First-principles data

compound & space group & case & theory & remark & result \\
\hline
CaMgGe2P4 & I-4 & on the lattice of CaMgSi2P4 & DFT-LDA & - & calculated smallest direct gap 0.662 eV \\
C4H6N4O4 & R-3 & - & HSE06+D3(BJ) & - & calculated smallest direct gap 4.615 eV \\
monoclinic ordered PbSnS$_{0.5}$Te$_{1.25}$Se$_{0.25}$ & P2/m & - & HSE06 hybrid DFT & - & calculated smallest direct gap 0.359 eV \\
tetragonal magnesium gold fluoride MgAu$_2$F$_{12}$ & P$\bar{4}$m2 & at p = 2 GPa & B3LYP & - & calculated smallest direct gap 3.491 eV \\
orthorhombic SeO$_2$ & Pmc2$_1$ & (100)-plane biaxial strain: +1.5%, cell clamped out of plane & HSE06+D3 & - & calculated smallest direct gap 5.561 eV; median photon energy of the optical transitions 9.156 eV; E$_{strained}$ − E$_{unstrained}$ 0.299 meV per atom; average in-plane stress (σ$_{xx}$ + σ$_{yy}$)/2 (tensile > 0) 0.594 GPa \\
orthorhombic HgAlNO & Pmma & - & LAK & - & calculated smallest direct gap 2.369 eV \\
monoclinic strontium tungsten selenide SrW$_2$Se$_6$ & C2/m & - & HSEsol & - & calculated smallest direct gap 0.939 eV; median photon energy of the optical transitions 2.938 eV \\
tetragonal lithium gallium tin selenide LiGaSnSe$_4$ & I$\bar{4}$ & - & GW (G₀W₀@HSE06) & - & calculated smallest direct gap 3.071 eV \\
monoclinic La$_4$N$_2$O$_3$ & C2/m & (001) biaxial strain, ε = +1.6% & HSE06 hybrid DFT & - & calculated smallest direct gap 2.887 eV; E$_{strained}$ − E$_{unstrained}$ 4.148 meV per atom; average in-plane stress (σ$_{xx}$ + σ$_{yy}$)/2 (tensile > 0) 2.225 GPa \\
rhombohedral Y$_4$HfSi$_3$O$_{14}$ & R$\bar{3}$m & - & r2SCAN meta-GGA & - & calculated smallest direct gap 5.046 eV \\
rhombohedral barium platinum oxide Ba$_6$Pt$_5$O$_{15}$ & R32 & constrained to the Ba$_6$Ni$_5$O$_{15}$ lattice & HSE06 hybrid DFT & doubtful: a missing or small moment may come from starting with too little spin, or none & calculated smallest direct gap 1.169 eV \\
rhombohedral ordered Hg$_{0.25}$Cd$_{0.75}$Se & R3m & - & HSE06 hybrid DFT & - & calculated smallest direct gap 0.890 eV \\